crystal, symmetry, system, method, remark, result
bare Mo(110), -, "reaction [C5H7O2]* + MoCp2H2 → H* + [C5H7O2]MoH(C5H5)2* (MoCp2H2 = bis(cyclopentadienyl)dihydridomolybdenum) at a full inhibitor layer of acetylacetone (enol) (bound by Hacac → C5H7O2* + ½ H2; 3.3 per nm²), less one molecule per cell,, 1.54 nm² cell, gas at 10 Pa", transition-state theory on rev-vdW-DF2//r2SCAN+rVV10, "not checked against measurements; from a constrained structure, not a true saddle; the final products' energy is unknown; with estimated vibrations", "log10 of the net rate per site in s⁻¹ at 150 °C, ignoring competing reactions -52.3; log10 of the net rate per site in s⁻¹ at 250 °C, ignoring competing reactions -42.5; log10 of the net rate per site in s⁻¹ at 350 °C, ignoring competing reactions -35.9"
baddeleyite (ZrO2), -, "substitutional aluminum on the zirconium site, charge 0, spin 1/2, about C1 symmetry, nucleus: Zr with 7 O at 2.05 to 2.32 Å, 2.32 Å from the atom with the most spin", DD-PBE0 on HSE06 geometries, "a lower, rearranged state exists; the isotropic part lacks core polarization", ⁹¹Zr anisotropic hyperfine coupling constant b (A∥ = a + 2b) 0.53 MHz
InGaZnO4, P2/m, "Al on Zn's site next to a vacancy of O, with its cations ordered, on the O site with 2 Ga + 2 Zn neighbours at a mean 2.03 Å, net spin 1 μB at charge +2 and 0 μB at charge +1, in a metastable form at charge +2", HSE, one charge is never the lowest (negative U); the pair isn't bound at some charges; such energies were too low in their lab check, "vertical photoluminescence energy for electron capture at charge +2 0.28 eV; Franck-Condon photoionization energy for electron release from charge +1 2.72 eV; vertical PL energy, valence band hole captured by the defect at q = +1 0.30 eV; E_abs for hole photoemission to the valence band from q = +2 (vertical) 2.74 eV"
Co interstitial in a-GeSe2, -, "εF = Eg/2, referenced to the VBM", r2SCAN+rVV10 on r2SCAN geometries, not checked against measurements; a learned potential made the glass; the guest binds to a flaw of the glass in some cells, q of the most stable charge state 0.00 e
polar orthorhombic HfO2 (space group Pca2_1) with 3.12% of the cations replaced by Y and 1.56% of the anions replaced by F, -, "zero stress, single Hf31YO63F SQS, homogeneous polarization switching via the tetragonal phase", r2SCAN+rVV10, -, transition-state volume per cation 33.31 Å^3; calculated energy gap (at the transition state) 5.22 eV
wurtzite AlN, -, "substitutional zirconium on the aluminum site, defects of charge +1 at 1 × 10²⁰ cm⁻³, no scattering by free electrons or holes", HSE06 (partly with r2SCAN force constants) + T-matrix and Boltzmann transport, the same calculation in r2SCAN missed its lab check on dopants that give free carriers, mode-averaged phonon scattering rate at 2 THz due solely to defect-induced mass disorder 0.84 ns⁻¹; mode-averaged phonon scattering rate at 3 THz due solely to defect-induced mass disorder 6.2 ns⁻¹; mode-averaged phonon scattering rate at 4 THz due solely to defect-induced mass disorder 40 ns⁻¹; mode-averaged phonon scattering rate at 6 THz due solely to defect-induced mass disorder 190 ns⁻¹; mode-averaged phonon scattering rate at 8 THz due solely to defect-induced mass disorder 60 ns⁻¹; mode-averaged phonon scattering rate at 12 THz due solely to defect-induced mass disorder 63 ns⁻¹
the gas-phase protolysis Al(C2H5)3 + HI → Al(C2H5)2I + C2H6, -, -, CCSD(T)//ωB97X-D3(BJ), -, enthalpy of reaction at 298 K -175.9 kJ/mol
Ni(Me-amd)2 adsorbed on Si-terminated NiSi2(111), -, "Me-amd: N,N'-dimethylacetamidinate", detailed balance with unit sticking on RPBE//rev-vdW-DF2, the same calculation in rev-vdW-DF2 missed its lab check on binding energies, log10 of the desorption rate constant in s⁻¹ at 200 °C 2.5; log10 of the desorption rate constant in s⁻¹ at 300 °C 5.7; log10 of the desorption rate constant in s⁻¹ at 400 °C 8.0